Compound	Space group	Case	Method	Remark	Result
amorphous In-Ga-Zn oxide (In:Ga:Zn = 1:3:2)	-	O atom (bonded to 3 Ga at 1.88 to 1.96 Å), defect-free, quenched sample 4	r2SCAN with semicore states	such values missed their lab check; a learned potential made the glass	¹⁷O quadrupolar coupling constant C_Q 4.59 MHz
H-passivated Si(100)-2×1 with each dimer atom bonded to one H	-	SiH2I2 adsorbed, A = 1.18 nm² per cell	r2SCAN+rVV10	-	change in the cell's dipole moment on adsorption (positive if its positive end points outward) -0.07 e Å; ZPVE contribution to the adsorption energy 0.01 eV; entropy change on adsorption (harmonic approximation, 250 °C, 1 bar) -173 J/(mol K)
Ti substitution for Al at the (112)[1-10] symmetric tilt GB in CuAl$_2$ (θ phase)	-	areal solute density 1/0.83 nm⁻²	DFT (r2SCAN)	not checked against measurements; the fracture surfaces are metastable	change in Griffith work of interfacial separation per solute atom (Rice-Wang, negative if embrittling), solute kept at the site where cleavage finds it 1.69 eV; change in the Griffith work of interfacial separation due to the solute (solute left at the site where cleavage finds it) 0.33 J/m^2; free-surface segregation energy ΔE$_{seg}$^FS in CuAl$_2$, relative to the solute on a substitutional bulk site, with the solute where cleavage leaves it (negative = segregation favored) 1.25 eV
WCl$_5$ adsorbed on the fluorinated α-Al$_2$O$_3$(0001) surface with a bridging F density of 15.3 nm⁻²	-	0.73 intact molecules per nm²	r2SCAN+rVV10	-	E$_{def}$,surf 0.00 eV; E$_{def}$(adsorbate) 0.00 eV; interaction energy of the deformed adsorbate and surface -0.39 eV; ΔE$_c$,nl on adsorption (nonlocal dispersion term) -0.32 eV; adsorption-induced change in zero-point energy 0.01 eV; largest harmonic wavenumber of the adsorbed species 418 1/cm
am-Ga$_2$O$_3$	-	O atom (bonded to 3 Ga; 3.11 Å from the defect) at an O vacancy (charge 0; the missing O was bonded to 3 Ga; nearest metals Ga at 1.4 Å, Ga at 1.5 Å, Ga at 2.3 Å, Ga at 3.2 Å and Ga at 3.6 Å)	DFT (r2SCAN)	not checked against measurements; a learned potential made the glass; with the core hole its sign may differ	initial-state O 1s binding energy relative to the average for oxygen in the defect-free film -0.68 eV; initial-state chemical shift of the O 1s XPS binding energy from the same atom's defect-free value -0.31 eV
a free-standing (001) film of 6 cation layers cut from tetragonal (P42/nmc) Hf0.5Zr0.5O2	-	indexed on a 3.6 × 3.6 × 5.2 Å cell, Hf and Zr in alternate planes, with 2 NH3 taken up on each face per 26 Å² cell	PBEsol on r2SCAN+rVV10 geometries	not checked against measurements; it may have no barrier to the lower form; sensitive to the arrangement of H; only metastable	absolute difference in E$_{vac}$ between the top and bottom surfaces 0.00 eV
Mg-substituted InP (F-43m, 1.56% Mg occupancy on the In site, 3.1×10²⁰ cm⁻³)	-	without spin-orbit coupling, r2SCAN+rVV10 cell size and shape kept as before doping, periodically spaced neutral dopants	LAK on r2SCAN geometries	the same calculation in HSE06 missed its lab check	theoretical Δ(E$_C$ − E$_V$) on doping for the host-like band edges 0.014 eV
carbon (C)	Fd-3m, cubic	fluorine interstitial, q = +1, n$_{def}$ = 1 × 10²⁰ cm⁻³, no scattering by free carriers	HSE06 (partly with r2SCAN force constants) + T-matrix and Boltzmann transport	the same calculation in r2SCAN missed its lab check on dopants that give free carriers; from a small supercell, whose images affect the defect strongly; rough, as an atom is too loosely held to be harmonic	mode-averaged phonon-defect scattering rate at 4 THz with only the interatomic force constants (IFCs) perturbed 0.34 ns⁻¹; mode-averaged phonon-defect scattering rate at 6 THz with only the interatomic force constants (IFCs) perturbed 59 ns⁻¹; mode-averaged phonon-defect scattering rate at 8 THz with only the interatomic force constants (IFCs) perturbed 25 ns⁻¹; mode-averaged phonon-defect scattering rate at 12 THz with only the interatomic force constants (IFCs) perturbed 19 ns⁻¹; mode-averaged phonon-defect scattering rate at 16 THz with only the interatomic force constants (IFCs) perturbed 70 ns⁻¹; mode-averaged phonon-defect scattering rate at 24 THz with only the interatomic force constants (IFCs) perturbed 87 ns⁻¹
w-aluminum nitride	-	aluminum vacancy paired with a hydrogen interstitial, charge +1, spin 3/2, about Cs symmetry, nucleus: Al with 4 N at 1.87 to 1.88 Å, 1.88 Å from the atom with the most spin, mean of 2 alike, the lower in isotropic coupling's size of 2 such	DD-PBE0 on HSE06 geometries	a state with opposed spins is lower; the ground state is unsure; the sign means little, as η is near 1	²⁷Al quadrupolar coupling constant -3.17 MHz
SiH$_3$Cl* on Si-terminated tetragonal MoSi$_2$(112) with F* preadsorbed at 14.5 nm⁻²	-	in-plane cell area 1.24 nm²	rev-vdW-DF2	this method missed its lab check on clean surfaces; the surface itself rearranges; the layer has a lower arrangement that the search missed; may include a further rebuilding of the surface	surface binding energy of the adsorbate, E$_b$ (negative if bound) -0.35 eV; ΔE$_{ads}$ relative to the clean surface (positive = weaker adsorption) -0.01 eV
Si dangling bond with one Ge, one O and one Si neighbour near the interface of HfO$_2$/SiO$_2$ on (001)-oriented Si$_{0.75}$Ge$_{0.25}$ strained to Si	-	0.6 Å into the Si0.75Ge0.25 from interface 1, the upper (001) face of Si0.75Ge0.25 against SiO2, total charge 0, reaction: Si-H + H′2 → Si-H′ + HH′	RPBE	one path at one site in one model; the same calculation in HSE06 missed its lab check	E(initial) w.r.t. isolated passivated site (q = 0) + gas-phase H$_2$ 0.85 eV; final-state energy relative to the isolated neutral passivated site and gas-phase H$_2$ 0.56 eV
interstitial H near the interface of amorphous HfO2 on amorphous SiO2	-	2.5 Å into the amorphous SiO2 from interface 2, bonded to 1 O at charge +1, bonded to 1 Si at charge -1, Fermi level at the VBM of amorphous HfO2, against H2 molecules	DFT (r2SCAN)	one site in one model; not converged with the cell's size; not checked against measurements	formation energy (q = -1) 3.08 eV
an O vacancy in amorphous InGaZnO4	-	mean over samples	HISS + transition-state theory with r2SCAN prefactors	a learned potential made the glass; not checked against measurements	common logarithm of the defect's effective diffusion coefficient in cm² s⁻¹, 100 °C, E$_F$ = E$_C$, trapping at charge 0 included -24.6; common logarithm of the defect's effective diffusion coefficient in cm² s⁻¹, 200 °C, E$_F$ = E$_C$, trapping at charge 0 included -19.6; common logarithm of the defect's effective diffusion coefficient in cm² s⁻¹, 300 °C, E$_F$ = E$_C$, trapping at charge 0 included -16.4; common logarithm of the defect's effective diffusion coefficient in cm² s⁻¹, 400 °C, E$_F$ = E$_C$, trapping at charge 0 included -14.1
gas-phase reaction NbF4(SH) → NbF4 + SH	-	-	ωB97M(2)//PBE0-D3(BJ)	not checked against measurements	DH_298 (bond dissociation enthalpy) 273.9 kJ/mol
monoclinic HfO2	P21/c	S on O's site, charge -1, spin 1/2, on the O site with 3 Hf at a mean 2.08 Å, about C1 symmetry, nucleus: Hf with 7 O at 2.05 to 2.24 Å, 3.49 Å from the atom with the most spin	DD-PBE0 on HSE06 geometries	hardly checked against measurements for such a metal; the orbital term is left out, and may be large; the isotropic part lacks core polarization	Hf-177 isotropic HFCC 7.02 MHz; axial hyperfine constant b of hafnium-177 with A∥ = a + 2b -0.35 MHz
lone Mo adatom on two epitaxial Pt monolayers strained to the in-plane lattice of the underlying Ru(0001)	-	-	r2SCAN+rVV10	this method missed its lab check on metal adatoms; probably depends on the cell's size; functionals disagree on its spin; the added element's arrangement is assumed; one such structure, met by chance	adsorption energy relative to the gas-phase atom after incorporation into or restructuring of the surface -4.870 eV
CHOH_ads on cobalt (0001)	-	-	optB88-vdW//rev-vdW-DF2	the same calculation in rev-vdW-DF2 missed its lab check; some starts fell apart, so it may be short-lived	ΔE$_{form}$ with CH$_4$, H$_2$O and H$_2$ gases as the energy reference 1.54 eV
tetragonal (P42/nmc) Hf$_{0.25}$Zr$_{0.75}$O$_2$ doped with 6.25 at.% Ge (cation basis)	-	no applied stress, one SQS realization with cell contents Zr$_{23}$Hf$_7$Ge$_2$O$_{64}$	r2SCAN+rVV10	-	effective CN of Ge 4.0; mean bond distance of Ge to its bonded neighbours 1.798 Å; effective CN of Zr 6.5; mean bond distance of Zr to its bonded neighbours 2.141 Å; effective CN of Hf 6.6; mean bond distance of Hf to its bonded neighbours 2.137 Å
wurtzite AlN with Mg on 25% of the cation sites and Ti on 25% of the cation sites	-	stress-free, one quasi-random Al24Mg12Ti12N48 cell	hybrid DFT (HSE06)	-	longitudinal acoustic velocity along c (open circuit) 8.67 km/s
tetragonal rutile tin dioxide	-	aluminum incorporated on the tin sublattice paired with an oxygen vacancy, charge +2, spin 1/2, about Cs symmetry, nucleus: Sn with 6 O at 2.04 to 2.13 Å, 4.61 Å from the atom with the most spin, mean of 2 alike	hybrid DFT (HSE06)	the isotropic part lacks core polarization	smallest-magnitude principal value of the ¹¹⁹Sn hyperfine tensor 25.3 MHz; intermediate-magnitude principal value of the ¹¹⁹Sn hyperfine tensor 31.6 MHz; A(¹¹⁹Sn) principal value (largest in magnitude) 31.8 MHz
gaseous AlCl(NCO)	-	name: chloro(isocyanato)aluminium	r2SCAN-D4//ωB97X-D3(BJ)	not checked against measurements	VIE 8.80 eV; adiabatic IE 7.85 eV; vertical electron affinity 1.59 eV; electron affinity E(optimized neutral) − E(optimized anion) 2.10 eV; vertical detachment energy of the anion 2.64 eV
interstitial C at the Σ7 (321)[-111] symmetric tilt grain boundary in CsCl-type NiAl	-	most stable site, solute coverage of 1 atom per 0.92 nm²	DFT (r2SCAN)	-	nearest Ni neighbor distance of the C solute 1.96 Å; nearest Al neighbor distance of the C solute 2.14 Å; Bader partial charge of the C impurity atom -2.14 e; Voronoi volume of the C solute 8.6 Å3
CHCCCH* → CHCCC* + H* on Mo(321)	-	-	rev-vdW-DF2	not checked against measurements	ΔE$_{rxn}$ (species adsorbed separately) -0.37 eV
reaction of adsorbed Ta(CH$_3$CH(CH$_2$)CH$_3$)Cl$_4$ with adsorbed H to give adsorbed TaCl$_4$ and CH$_3$CH(CH$_3$)CH$_3$ on Al-terminated Al$_3$Ta(110)	-	-	harmonic transition-state theory on RPBE//rev-vdW-DF2	the program warned about an electronic state	log10 of the reverse reaction rate per site in s⁻¹ at unit coverages and 300 °C -6.3
polar Pca2_1 Hf$_{0.5}$Zr$_{0.5}$O$_2$(001) slab between the (110) faces of two molybdenum electrodes shorted together	-	8 cation planes thick, ordered alloy, bcc Mo strained to fit the film, abrupt single-domain model, polarization counted from cubic fluorite, with W in place of all the outermost cations and 1 O added for each outermost cation at its top interface, at the top electrode	RPBE on r2SCAN+rVV10 geometries	the same calculation in r2SCAN+rVV10 missed its lab check; includes any change in the interface's bonding	electron barrier change ΔΦ$_n$ upon polarization switching (away from the electrode minus toward it) 0.77 eV
gas-phase dissociation Si(vinyl)Cl3 → SiCl3 + C2H3	-	-	PBE0-D3(BJ)//ωB97X-D3(BJ)	not checked against measurements	bond dissociation energy at 0 K 4.13 eV
W(CO)$_6$ adsorbate on the clean (111) surface of iridium	-	0.98 intact molecules per nm²	r2SCAN+rVV10	at best metastable, as a reacted form is lower in r2SCAN+rVV10	net QTAIM charge of the adsorbate -0.44 e; work function shift upon adsorption -0.30 eV
m-zirconia	-	nitrogen incorporated on the oxygen sublattice paired with silicon incorporated on the zirconium sublattice, charge +3, on the O site with 3 Zr at 2.05 to 2.16 Å, atom: Zr with 6 O at 2.03 to 2.23 Å and 1 N at 2.57 Å, 2.2 Å from the defect	DFT (r2SCAN)	-	net Bader charge on Zr in the ground state 2.63 e; Zr Bader charge variation ΔQ with respect to the perfect lattice -0.03 e
Ce-substituted Pca2₁ ZrO$_2$, 12.5% of cation sites	-	Zr$_{28}$Ce$_4$O$_{64}$ SQS (one configuration), (001) film, in-plane strain -2% biaxial, single domain, long axis labelled 1, polarization axis labelled 3 with its sense taken from the fluorite parent	DFT-PBEsol	not checked against measurements	elastic stiffness C$_{11}$ 397 GPa; elastic stiffness C$_{22}$ 376 GPa; elastic stiffness C$_{33}$ 398 GPa; elastic stiffness C$_{23}$ 152 GPa; elastic stiffness C$_{13}$ 144 GPa; elastic stiffness C$_{12}$ 185 GPa
amorphous In-Zn mixed oxide with a molar In-to-Zn ratio of 2:1	-	H atom (neighbours Zn at 1.66 Å (which has 3 O), In at 1.96 Å (4 O); nearest O at 2.45 and 2.47 Å) at interstitial H (charge -1; as H on metal; nearest metals Zn at 1.7 Å, In at 2.0 Å, Zn at 2.7 Å, In at 2.8 Å and In at 3.2 Å)	LAK on r2SCAN geometries	such values missed their lab check, which had only other elements; a learned potential made the glass; usually not the lowest form at this charge	²H quadrupole coupling C_Q (eQV_zz/h) 0.054 MHz; asymmetry parameter of the nuclear quadrupole interaction 0.45
gas-phase dissociative electron attachment e⁻ + MeSO3H → SO2(OH) + CH3⁻	-	parent molecule: methanesulfonic acid	CCSD(T)//ωB97X-D3(BJ)	not checked against measurements	reaction threshold energy from thermochemistry at 0 K 3.27 eV
w-Ga$_{0.75}$Sc$_{0.25}$N:Y with Y at 2.08% of cation sites	-	unstressed, one Ga$_{35}$Sc$_{12}$YN$_{48}$ SQS, +P to −P along the lowest unconstrained path located, 48 f.u. switched	DFT-PBEsol	not checked against measurements	ferroelectric switching energy barrier 87.1 meV per formula unit